Computed values

r2SCAN+rVV10//PBE0-D3(BJ) gives the gas-phase reaction WOI4 → WOI3 + I (remark: not checked against measurements) a reaction enthalpy Δ$_{r}$H at T = 298 K of 133.8 kJ mol⁻¹.
r2SCAN+rVV10//PBE0-D3(BJ) gives the gas-phase reaction Zr(N(CH3)2)3Cp → Zr(N(CH3)2)3 + Cp (remark: not checked against measurements) a reaction enthalpy Δ$_{r}$H at T = 298 K of 386.8 kJ mol⁻¹.
optB88-vdW//PBE0-D3(BJ) gives the gas-phase reaction SiH3OCH(CH2N(CH3)2)(CH3) → Hdmap + SiH2 (Hdmap: 1-dimethylamino-2-propanol) (remark: not checked against measurements) a reaction enthalpy Δ$_{r}$H at T = 298 K of 310.9 kJ mol⁻¹.
ωB97M-V//PBE0-D3(BJ) predicts that the gas-phase reaction SiMe(NMe2)3 + HF → SiF(NMe2)3 + CH4 has a reaction enthalpy ΔH$_{r}$ at T = 298 K of -165.5 kJ mol⁻¹, a free energy change ΔG for the reaction at 298 K, 1 bar of -166 kJ mol⁻¹, a free energy change ΔG for the reaction at 500 K, 1 bar of -166 kJ mol⁻¹ and a free energy change ΔG for the reaction at 700 K, 1 bar of -165 kJ mol⁻¹.
RPBE//PBE0-D3(BJ) predicts that the gas-phase reaction SiH3Br → SiH2Br + H (remark: not checked against measurements) has a reaction enthalpy Δ$_{r}$H at T = 298 K of 347.0 kJ mol⁻¹.
PBE0-D3(BJ) predicts that the gas-phase reaction SiBr4 + H2S → SiBr3(SH) + HBr (remark: not checked against measurements) has a reaction enthalpy ΔH$_{r}$ at T = 298 K of 23.2 kJ mol⁻¹ and a reaction entropy at 298 K and 1 bar of 15 J/(mol K).
RPBE//PBE0-D3(BJ) predicts that the gas-phase reaction Ru(tmm)(CO)3 → Ru(CO)3 + tmm (tmm: trimethylenemethane) (remark: not checked against measurements; a species has a lower, rearranged form) has a reaction enthalpy Δ$_{r}$H at T = 298 K of 354.7 kJ mol⁻¹.
PBE0-D3(BJ) predicts that the gas-phase reaction CHICO → CHI + CO (remark: not checked against measurements; a ground state's spin is unsure) has a reaction enthalpy Δ$_{r}$H at T = 298 K of 310.5 kJ mol⁻¹ and a reaction entropy at 298 K and 1 bar of 148 J/(mol K).
PBE0-D3(BJ) predicts that the gas-phase reaction GeH3(tBu) → GeH2 + isobutane (remark: not checked against measurements) has a reaction enthalpy ΔH$_{r}$ at T = 298 K of 137.6 kJ mol⁻¹ and a reaction entropy at 298 K and 1 bar of 160 J/(mol K).
ωB97M-V//ωB97X-D3(BJ) predicts that the gas-phase reaction Hf(CH3)2Cp2 + Si(OH)(NH2)3 → Hf(OSi(NH2)3)(CH3)Cp2 + CH4 (second reactant: a molecular model of a silanol on nitride; surface modeled: silicon nitride) (remark: not checked against measurements) has an enthalpy change of the reaction at 298 K of -192.1 kJ mol⁻¹, a reaction Gibbs energy Δ$_{r}$G at 100 °C and 1 bar of -170.9 kJ mol⁻¹, a reaction Gibbs energy Δ$_{r}$G at 200 °C and 1 bar of -163.9 kJ mol⁻¹, a reaction Gibbs energy Δ$_{r}$G at 300 °C and 1 bar of -156.4 kJ mol⁻¹ and a reaction Gibbs energy Δ$_{r}$G at 400 °C and 1 bar of -148.7 kJ mol⁻¹.
r2SCAN-D4//ωB97X-D3(BJ) gives the reaction Al(CH$_{3}$)$_{2}$Cl(g) + SiH$_{4}$(g) → Al(SiH$_{3}$)(CH$_{3}$)$_{2}$(g) + HCl(g) (remark: not checked against measurements) an enthalpy change of the reaction at 298 K of 172.1 kJ mol⁻¹.
CCSD(T)//PBE0-D3(BJ) gives the gas-phase reaction SeH(nPr) → Se + C3H8 (remark: not checked against measurements) a reaction enthalpy ΔH$_{r}$ at T = 298 K of 152.2 kJ mol⁻¹.
ωB97M-V//PBE0-D3(BJ) gives the gas-phase reaction SiHMe3 + HF → SiMe3F + H2 a reaction enthalpy ΔH$_{r}$ at T = 298 K of -142.0 kJ mol⁻¹, a free energy change ΔG for the reaction at 298 K, 1 bar of -135 kJ mol⁻¹, a free energy change ΔG for the reaction at 500 K, 1 bar of -131 kJ mol⁻¹ and a free energy change ΔG for the reaction at 700 K, 1 bar of -128 kJ mol⁻¹.
r2SCAN-D4//PBE0-D3(BJ) predicts that the gas-phase reaction Ga(NMe2)3 + H2S → Ga(NMe2)2(SH) + HNMe2 (remark: not checked against measurements) has a reaction enthalpy ΔH$_{r}$ at T = 298 K of -58.8 kJ mol⁻¹.
PBE0-D3(BJ) predicts that the gas-phase reaction GaH2(OiPr) → GaH2(OH) + propene (remark: not checked against measurements) has a reaction enthalpy ΔH$_{r}$ at T = 298 K of 67.0 kJ mol⁻¹ and a reaction entropy at 298 K and 1 bar of 169 J/(mol K).
PBE0-D3(BJ) gives the gas-phase reaction SbH2(nPr) → SbH + C3H8 (remark: not checked against measurements) a reaction enthalpy ΔH$_{r}$ at T = 298 K of 67.9 kJ mol⁻¹ and a reaction entropy at 298 K and 1 bar of 135 J/(mol K).
PBE0-D3(BJ) predicts that the gas-phase reaction ZrI4 + HF → ZrFI3 + HI (remark: not checked against measurements) has a reaction enthalpy ΔH$_{r}$ at T = 298 K of -22.4 kJ mol⁻¹ and a reaction entropy at 298 K and 1 bar of 24 J/(mol K).
ωB97M-V//ωB97X-D3(BJ) (ωB97X-V for some structures) gives the gas-phase reaction MoOCl4 + SiH(OSiH3)3 → MoH(OSi(OSiH3)3)Cl4 (second reactant: a molecular model of a hydride; surface modeled: silica) (remark: not checked against measurements; a species has a lower, rearranged form) an enthalpy change of the reaction at 298 K of -46.0 kJ mol⁻¹, a reaction Gibbs energy Δ$_{r}$G at 100 °C and 1 bar of 18.7 kJ mol⁻¹, a reaction Gibbs energy Δ$_{r}$G at 200 °C and 1 bar of 37.1 kJ mol⁻¹, a reaction Gibbs energy Δ$_{r}$G at 300 °C and 1 bar of 55.5 kJ mol⁻¹ and a reaction Gibbs energy Δ$_{r}$G at 400 °C and 1 bar of 73.9 kJ mol⁻¹.
r2SCAN-D4//ωB97X-D3(BJ) predicts that the BCl$_{2}$ + HCl abstraction channel of the gas-phase H + BCl$_{3}$ reaction has an enthalpy change of the reaction at 298 K of 55.7 kJ mol⁻¹.
PBE0-D3(BJ) gives the gas-phase reaction Si(CH3)3(OH) → Si(CH2)(CH3)2 + H2O (remark: not checked against measurements) a reaction enthalpy Δ$_{r}$H at T = 298 K of 312.6 kJ mol⁻¹ and a reaction entropy at 298 K and 1 bar of 144 J/(mol K).
CCSD(T)//PBE0-D3(BJ) predicts that the gas-phase reaction MoOCl4 + H2 → Mo(O)HCl3 + HCl (remark: not checked against measurements) has a reaction enthalpy ΔH$_{r}$ at T = 298 K of 37.0 kJ mol⁻¹.
CCSD(T)//PBE0-D3(BJ) predicts that the gas-phase reaction HCOOH → H2O + CO (remark: not checked against measurements) has a reaction enthalpy Δ$_{r}$H at T = 298 K of 20.9 kJ mol⁻¹.
r2SCAN+rVV10//PBE0-D3(BJ) gives the gas-phase reaction Al(C2H5)2(dmap) → Al(C2H5)2 + dmap (dmap: 1-dimethylamino-2-propoxide) (remark: not checked against measurements) a reaction enthalpy Δ$_{r}$H at T = 298 K of 531.8 kJ mol⁻¹.
PBE0-D3(BJ)//ωB97X-D3(BJ) predicts that MoOF$_{4}$ + SiH$_{2}$Cl$_{2}$ → MoOClF$_{3}$ + SiH$_{2}$ClF (gas-phase ligand exchange) (remark: not checked against measurements) has an enthalpy change of the reaction at 298 K of -23.8 kJ mol⁻¹.
r2SCAN+rVV10//PBE0-D3(BJ) predicts that the gas-phase reaction Al(N(CH3)2)2Br → AlH(N(CH3)2)Br + CH3NCH2 (remark: not checked against measurements) has a reaction enthalpy Δ$_{r}$H at T = 298 K of 172.1 kJ mol⁻¹.
ωB97M-V//ωB97X-D3(BJ) gives the gas-phase reaction Ni(CH$_{2}$CHCH$_{2}$)$_{2}$ + HCOOH → Ni(CH$_{2}$CHCH$_{2}$)(HCOO) + CH$_{3}$CHCH$_{2}$ (remark: this method missed its lab check on transition metals' reaction enthalpies) an enthalpy change of the reaction at 298 K of -44.1 kJ mol⁻¹, a reaction Gibbs energy Δ$_{r}$G at 100 °C and 1 bar of -51.0 kJ mol⁻¹, a reaction Gibbs energy Δ$_{r}$G at 200 °C and 1 bar of -52.8 kJ mol⁻¹, a reaction Gibbs energy Δ$_{r}$G at 300 °C and 1 bar of -54.6 kJ mol⁻¹ and a reaction Gibbs energy Δ$_{r}$G at 400 °C and 1 bar of -56.2 kJ mol⁻¹.
CCSD(T)//ωB97X-D3(BJ) gives the gas-phase ligand exchange MoBr4 + Si2H6 → MoHBr3 + SiH3SiH2Br (remark: not checked against measurements) an enthalpy change of the reaction at 298 K of 33.6 kJ mol⁻¹.
PBE0-D3(BJ)//ωB97X-D3(BJ) predicts that the gas-phase reaction SiHCl$_{3}$ + N$_{2}$H$_{4}$ → SiHCl$_{2}$NHNH$_{2}$ + HCl has an enthalpy change of the reaction at 298 K of 20.1 kJ mol⁻¹.
r2SCAN-D4//PBE0-D3(BJ) gives the gas-phase reaction Si(NEtMe)4 + H2S → Si(NEtMe)3(SH) + HNEtMe (remark: not checked against measurements) a reaction enthalpy ΔH$_{r}$ at T = 298 K of -0.6 kJ mol⁻¹.
CCSD(T)//PBE0-D3(BJ) gives the gas-phase reaction Hf(iBu)Cl3 → HfHCl3 + Me2C=CH2 (remark: not checked against measurements) a reaction enthalpy ΔH$_{r}$ at T = 298 K of 120.6 kJ mol⁻¹.
CCSD(T)//PBE0-D3(BJ) predicts that the gas-phase reaction BiMe3 + NH3 → BiMe2(NH2) + CH4 (remark: not checked against measurements) has a reaction enthalpy ΔH$_{r}$ at T = 298 K of -9.0 kJ mol⁻¹.
PW6B95-D3(BJ)//ωB97X-D3(BJ) (ωB97X-V for some structures) gives the gas-phase oxidative addition MoCp(CO)(NO) + SiH2Cl2 → MoH(SiHCl2)Cp(CO)(NO) (remark: the same calculation in ωB97M-V missed its lab check on transition metals' reaction enthalpies; the bond is only partly broken in the product) an enthalpy change of the reaction at 298 K of -171.8 kJ mol⁻¹.